{"formula": "corundum (aluminium oxide)", "case": "Ga–Ga complex (Ga_Al–Ga_Al), charge +1, spin 1/2, about C1 symmetry, nucleus: O with 4 Al at 1.89 to 2.08 Å, 2.42 Å from the atom with the most spin", "xc": "HSE06 hybrid DFT", "smallest-magnitude principal value of the ¹⁷O hyperfine tensor [MHz]": 10.0, "intermediate-magnitude principal value of the ¹⁷O hyperfine tensor [MHz]": 10.1, "largest-magnitude principal value of the ¹⁷O hyperfine tensor [MHz]": -113, "core correction A_1c to the ¹⁷O Fermi-contact hyperfine coupling [MHz]": 34.3}
{"formula": "monoclinic hafnium dioxide", "case": "La–Ta complex (La_Hf–Ta_Hf), charge -1, spin 1/2, about C1 symmetry, nucleus: O with 1 Ta at 2.04 Å and 2 Hf at 2.08 to 2.13 Å, 2.04 Å from the atom with the most spin", "xc": "HSE06 hybrid DFT", "smallest-magnitude principal value of the ¹⁷O hyperfine tensor [MHz]": -3.07, "intermediate-magnitude principal value of the ¹⁷O hyperfine tensor [MHz]": 6.26, "largest-magnitude principal value of the ¹⁷O hyperfine tensor [MHz]": 8.29, "core correction A_1c to the ¹⁷O Fermi-contact hyperfine coupling [MHz]": 0.86}
{"formula": "monoclinic ZrO2", "sg": "P21/c", "case": "N on O's site next to Nb on Zr's site, charge +1, spin 1/2, on the O site with 3 Zr at a mean 2.09 Å, about C1 symmetry, nucleus: O with 3 Zr at 2.03 to 2.18 Å, 2.81 Å from the atom with the most spin", "xc": "HSE06 hybrid DFT", "remark": "this charge is never the stable one", "smallest-magnitude principal value of the ¹⁷O hyperfine tensor [MHz]": -4.02, "intermediate-magnitude principal value of the ¹⁷O hyperfine tensor [MHz]": -4.32, "largest-magnitude principal value of the ¹⁷O hyperfine tensor [MHz]": -18.7, "core correction A_1c to the ¹⁷O Fermi-contact hyperfine coupling [MHz]": 3.93}
{"formula": "β-gallia", "case": "Zn–Zr complex (Zn_Ga–Zr_Ga), charge +1, spin 1/2, on the Ga site with 4 O at a mean 1.84 Å and the Ga site with 6 O at a mean 2.00 Å, about C1 symmetry, nucleus: O with 3 Ga at 1.87 to 2.03 Å, 2.38 Å from the atom with the most spin", "xc": "HSE06 hybrid DFT", "smallest-magnitude principal value of the ¹⁷O hyperfine tensor [MHz]": -12.8, "intermediate-magnitude principal value of the ¹⁷O hyperfine tensor [MHz]": -12.9, "largest-magnitude principal value of the ¹⁷O hyperfine tensor [MHz]": -141, "core correction A_1c to the ¹⁷O Fermi-contact hyperfine coupling [MHz]": 36.6}